Ba4IrAu (I4/mcm); r²SCAN; field gradient's asymmetry (Ba): 0.89; field gradient Vzz (Ir): -14.8 ×10²¹ V/m²; field gradient's asymmetry (Ir): 0.73
Nb-Ni-Ru-Ir compound NbNiRuIr (Pmmm, orthorhombic); r²SCAN; field gradient's asymmetry (Ru): 0.40
thallium cerium mercury telluride TlCeHgTe3 (Cmcm, orthorhombic); r²SCAN+rVV10; field gradient's asymmetry (Tl): 0.33; field gradient Vzz (Hg): -11.5 ×10²¹ V/m²; field gradient's asymmetry (Hg): 0.48; quadrupole coupling size (Hg): 108 MHz; highest NQR line (Hg): 56.0 MHz
Mg-Rh-Ir compound MgRhIr2 (Imma, orthorhombic); r²SCAN; field gradient's asymmetry (Rh): 0.87
Co-Ni-Ir compound Co4Ni2Ir3 (C2/m, monoclinic); r²SCAN; field gradient's asymmetry (Ni): 0.23
CrPd2Pt (P4/mmm); r²SCAN; field gradient's asymmetry (Pt): 0.00
Mg-Ag-Zn compound MgAgZn2 (P4mm, tetragonal); r²SCAN; field gradient's asymmetry (Ag): 0.00
Ag2IrO5 (C2/c); r²SCAN; field gradient's asymmetry (Ag): 0.32; field gradient Vzz (Ir): 15.7 ×10²¹ V/m²; field gradient's asymmetry (Ir): 0.49; quadrupole coupling size (Ir): 310 MHz; highest NQR line (Ir): 161 MHz
plutonium gold aluminum silicide Pu2Au3Al4Si2 (Cmmm, orthorhombic); r²SCAN; field gradient's asymmetry (Si): 0.16
copper gold tin selenide CuAuSn2Se4 (Fmm2, orthorhombic); r²SCAN+rVV10; field gradient's asymmetry (Cu): 0.69; field gradient Vzz (Au): -43.6 ×10²¹ V/m²; field gradient's asymmetry (Au): 0.18
Cu2Au8Ge (Immm); r²SCAN; field gradient's asymmetry (Ge): 0.11
Ti-Pd-Au compound TiPd4Au2 (C2/m, monoclinic); r²SCAN; field gradient's asymmetry (Ti): 0.16; field gradient Vzz (Au): 6.55 ×10²¹ V/m²; field gradient's asymmetry (Au): 0.34
Nb-Ru-Pt-Cu compound NbRuPtCu (Pmmm, orthorhombic); r²SCAN; field gradient's asymmetry (Nb): 0.54
Y3IrPt2In2Sn (Amm2); r²SCAN; field gradient's asymmetry (Sn): 0.18
Nb2CoPt (P4/mmm); r²SCAN; field gradient's asymmetry (Nb): 0.62; field gradient Vzz (Co): 0.40 ×10²¹ V/m²
Nb-V-Ni-Pt compound NbVNiPt (Pmmm, orthorhombic); r²SCAN; field gradient's asymmetry (Nb): 0.65
YIrSb (Pnma); r²SCAN; field gradient's asymmetry (Y): 0.13; field gradient Vzz (Ir): 10.4 ×10²¹ V/m²; field gradient's asymmetry (Ir): 0.31; quadrupole coupling size (Ir): 205 MHz; highest NQR line (Ir): 104 MHz
lanthanum iridium silicide LaIr2Si (Cmcm, orthorhombic); r²SCAN; field gradient's asymmetry (La): 0.12
Ba-Sr-Ag compound Ba12SrAg6 (Im-3, cubic); r²SCAN; field gradient's asymmetry (Ag): 0.04
Ta-Ir-Zn compound TaIr2Zn (Pmmm, orthorhombic); r²SCAN; field gradient's asymmetry (Ta): 0.04; field gradient Vzz (Ir): 17.7 ×10²¹ V/m²; field gradient's asymmetry (Ir): 0.01
La-Au-Zn compound La2Au2Zn (P4/mbm, tetragonal); r²SCAN; field gradient's asymmetry (La): 0.07; field gradient Vzz (Au): 22.2 ×10²¹ V/m²; field gradient's asymmetry (Au): 0.17
yttrium telluride Y2Te (C2/m, monoclinic); r²SCAN+rVV10; field gradient's asymmetry (Te): 0.23
LiNi2TeO6 (R3, rhombohedral); r²SCAN+U; field gradient's asymmetry (Li): 0.34; field gradient's asymmetry (Te): 0.20
Nb-Pt-Sn compound Nb2PtSn (P4/mmm, tetragonal); r²SCAN; field gradient's asymmetry (Nb): 0.26; field gradient Vzz (Pt): -23.5 ×10²¹ V/m²; field gradient's asymmetry (Pt): 0.00
MnFe2AuN (P4/mmm); r²SCAN; field gradient's asymmetry (Fe): 0.64
Fe-Pt-Cu compound FePt3Cu (C2/c, monoclinic); r²SCAN; field gradient's asymmetry (Fe): 0.29
Sr2Pt6GeSi (C2/m); r²SCAN; field gradient's asymmetry (Si): 0.03
V-Co-Ni-Ir compound VCoNiIr (Pmmm, orthorhombic); r²SCAN; field gradient's asymmetry (Co): 0.50
La-Mg-Pt-Au compound La3Mg3Pt2Au (P-62m, hexagonal); r²SCAN; field gradient's asymmetry (La): 0.21
RuPd2Pt8 (C2/m); r²SCAN; field gradient's asymmetry (Ru): 0.15; field gradient Vzz (Pd): -0.70 ×10²¹ V/m²
VAu8Al2 (Cm); r²SCAN; field gradient's asymmetry (V): 0.27
W-Rh-Pt compound W2RhPt2 (C2/m, monoclinic); r²SCAN; field gradient's asymmetry (W): 0.32; field gradient Vzz (Pt): 4.96 ×10²¹ V/m²; field gradient's asymmetry (Pt): 0.40